formula; system; functional; remark; activation energy of permeability (peak of the lowest-barrier path across the glass, gas-phase reference) [eV]; overall diffusion barrier along the optimal minimum-energy path (MEP) through the glass, referenced to the lowest-energy site [eV]; zero-point contribution to the permeation barrier [eV]
SiO2 with an amorphous structure; one He atom, at the bottleneck of one simulation cell, within a ring of 9 Si and 9 O, centered 2.24 Å from the nearest atom of the unperturbed glass, shortest contact He···O 2.34 Å; r²SCAN+rVV10; "not checked against measurements; a learned potential made the glass"; 0.19; 0.23; 0.04